Computed values

At the binary-encounter-Bethe (BEB) theory on G0W0 levels//ωB97X-D3(BJ) level, gaseous ZnCpEt (name: (cyclopentadienyl)(ethyl)zinc) (remark: not checked against measurements) shows a 10 eV total electron ionisation (EI) cross-section of 0.518 Å², a 12 eV total electron ionisation (EI) cross-section of 1.47 Å², a 15 eV total electron ionisation (EI) cross-section of 3.60 Å², a 20 eV total electron ionisation (EI) cross-section of 7.93 Å², a 30 eV total electron ionisation (EI) cross-section of 14.4 Å² and a 50 eV total electron ionisation (EI) cross-section of 19.7 Å².

At the r²SCAN-D4//ωB97X-D3(BJ) level, an intermediate species in the vapor-phase ligand exchange of HfF4 with BCl3 producing HfClF3 and BCl2F (spin multiplicity 1, containing both the breaking and the forming bonds) (remark: not checked against measurements) shows an enthalpy relative to the separated reactants at 298 K of -49.8 kJ mol⁻¹.

According to rev-vdW-DF2, the band of the bend of OH bonded to two Al (mixed with the symmetric Mo-O stretch of O bonded to two Al and Mo; the 3rd highest in wavenumber of 3 such; 2 modes per cell) at the reacting site after the step O-H* + (O)2MoF4* → (O)3MoF3* + HF (earlier: MoF6 binds at O-H and loses F as HF, then the grafted group loses F as HF to another O-H) on hydroxylated α-Al2O3(0001) (15.3 bridging OH/nm²) (1.4 nm² surface cell) (remark: such values missed their lab check in r2SCAN+rVV10; the product may have lower forms) has an intensity-weighted band center in the harmonic approximation of 813 cm^-1.

At the ωB97M-V/SMD//B3LYP-D4 level, aqueous-phase Si–N bond cleavage by H2O in the silicon nitride model cluster Si(OH)3-NHSiH3 (1 extra explicit H2O, pure water, associative mechanism) (remark: this method missed its lab check; ωB97M-V's Si-N barriers are far below those from measured etch rates) shows a ΔE‡_elec(gas) contribution to ΔG‡ (25 °C) of 53.2 kJ mol⁻¹, a continuum solvation contribution to the Gibbs energy of activation at 25 °C of -5.2 kJ mol⁻¹, a zero-point correction to the Gibbs free energy barrier at 25 °C of 6.2 kJ mol⁻¹, a thermal contribution to the activation enthalpy (excluding zero-point energy) at 25 °C of -7.7 kJ mol⁻¹ and an entropic contribution (−TΔS‡) to the Gibbs free energy of activation at 25 °C of 52.2 kJ mol⁻¹.